Simulation summary

When a zirconium substitutional on bismuth in a sheet of ordered BiSbS$_{1.5}$Te$_{1.5}$ (1 of 4 replaced) is calculated with PET-OMat-S (machine-learned potential), the substitutional energy is -2.4 eV.
When Ta2CrWN2 [P4mm] is calculated with r2SCAN, the density is 14.80 g/cm³, the mean nearest-neighbor separation is 2.142 angstrom, the average Cr nearest-neighbor distance is 2.058 angstrom and the average W nearest-neighbor distance is 2.208 angstrom.
We ran r2SCAN+D3(BJ) on a nanosheet of Se2 Ta1 [Cmce, #64] (3-layer) and found that its density of states within about 0.2 eV of the Fermi energy is 0.773 states/eV per atom.
When a nanosheet of Bi2 F12 Zn1 [P-1, #2] (1 layer thick) is calculated with BEEF-vdW (remark: doubtful: it includes the strain energy of another functional's geometry), the formation enthalpy is -2.0 eV/atom.
We ran HSE06 on the (110) H6 Ir1 Na1 Ra1 surface [F-43m, #216] (5.6 Å thick) and found that its surface energy σ is 0.3 J/m2.
We ran rVV10 on Mo2 Se5 Te1 V1 [Cm, #8] and found that its formation enthalpy is -0.5 eV/atom.
When a nanosheet of In1 Sb2 Te4 [R-3m, #166] (2-layer) is calculated with LDA, the work function Φ is 4.8 eV.
We ran LDA on RhCo3 [P4/mmm] (remark: doubtful: it includes the strain energy of another functional's geometry) and found that its formation enthalpy is 0.1 eV/atom.
When a bromine substitutional on selenium (site 2 of 5) in ordered CdS$_{0.375}$Se$_{0.625}$ [P3m1, #156] (1 of 15 replaced) is calculated with HSE06 (remark: doubtful: differences from other cells or methods may come from unequal k-meshes, smearings or other settings), the computed maximum gap around the Fermi energy is 1.198 eV.
When a neutral vacancy on the oxygen sublattice in Ba1 Mg1 O6 Sr1 Ta1 [F-43m, #216] (40-site supercell) is calculated with HSE06, the density of states within about 0.4 eV of the Fermi energy is 0.414 states/eV per atom.
We ran optB88-vdW on an indium substitutional on tin (site 2 of 4) in ordered Sn$_{0.5}$Ge$_{0.0625}$Si$_{0.4375}$ [P-4, #81] (1 of 16 replaced) and found that its computed highest occupied to lowest unoccupied eigenvalue gap is 0.000 eV.
We ran PBEsol on a neutral vacancy on the tin sublattice (next to 4 Ge) in Ge4 Si1 Sn1 [Pm, #6] (24-site supercell, all Δμ = 0 relative to the elemental phases) and found that its formation enthalpy is 2.1 eV.
We ran HSE06+D3(BJ) on a sheet of SbTeBr [P3m1] (1 layer) and found that its computed smallest direct gap is 2.361 eV and its direction-averaged hole mass m$_{h}$ (harmonic mean) is 0.743 m_0.
When ordered Ba$_{2}$Zn$_{0.25}$Hg$_{0.75}$As$_{0.5}$P$_{1.5}$ [P1, #1] is calculated with PBEsol (remark: doubtful: the gap is so narrow that the bands may be inverted), the direction-averaged hole mass m$_{h}$ (harmonic mean) is 0.236 m_0.
We ran PBEsol on AgBi2O3F [P21/m] and found that its atomic volume is 16 Å^3/atom.
We ran r2SCAN on a neutral Mn-on-Ge antisite in La2Mn2CGe2 [C2/m] (28-atom cell) and found that its density of states within about 0.4 eV of the Fermi energy is 0.687 states/eV per atom, its spin polarization near the Fermi level is -12.21 %, its total spin moment per cell is 27.92 μ_B and its largest atomic spin magnetic moment is 3.669 μ_B.
When a neutral vacancy on the iridium sublattice (next to 7 Hf and 4 Ir) in Hf6 Ir5 Rh1 [P-1, #2] (24-site supercell) is calculated with PBEsol+DMFT, the maximum dynamically screened moment of a d shell in the paramagnetic state is 0.054 μ_B and the largest instantaneous d-shell magnetic moment is 1.222 μ_B.
When a neutral Se vacancy (site 5 of 5) in Hf4TiSe10 [P-3m1] (45-atom cell, from the pure elements) is calculated with r2SCAN+D3(BJ)-ATM (remark: doubtful: it includes the strain energy of another functional's geometry), the formation enthalpy is 4.0 eV.
When the (001) Cs2 Po5 surface [C2/m, #12] (10.6 Å thick) is calculated with HSE06 (remark: doubtful: it includes the strain energy of another functional's geometry), the surface energy σ is 0.1 J/m2.
We ran r2SCAN+D3(BJ) on the (100) Ag1 Sc1 Se2 surface [P2$_{1}$2$_{1}$2$_{1}$, #19] (7.9 Å thick) and found that its ionization potential is 5.9 eV.
When Zn substituting for Ga in YPt6Ga [P4/mmm] (1 in 4) is calculated with PET-OMAD-S (machine-learned potential), the substitutional energy is 0.5 eV.
When the (111) surface of Sc2CrH6 [Fm-3m] (11.2 Å film) is calculated with HSE06, the film thickness t from the outermost nuclear positions is 9.487 angstrom and the shortest interatomic contact is 1.681 angstrom.
When the (101) Ni2 Si3 Ti1 surface [I4/mmm, #139] (7.3 Å thick) is calculated with r2SCAN, the density of states within about 0.2 eV of the Fermi energy is 0.454 states/eV per atom.
We ran rVV10 on Cl1 Cu1 Se1 Te1 [P2$_{1}$/c, #14] and found that its atomic volume is 26 Å^3/atom.